{"formula": "(0 1 0)-oriented Ir3Rh surface", "sg": "C2/m", "case": "4.1 Å film", "xc": "DFT-PBEsol", "work function φ [eV]": 4.86}
{"formula": "(1 0 0)-oriented Ti4CN surface", "sg": "I-4m2", "case": "8.3 Å film", "xc": "RPBE", "work function φ [eV]": 3.32}
{"formula": "Zn", "case": "(0001) film, about 7 Å thick", "xc": "WC", "work function φ [eV]": 4.23}
{"formula": "Sn2RhVTe6", "case": "2D form", "xc": "DFT-PBE", "work function φ [eV]": 4.80}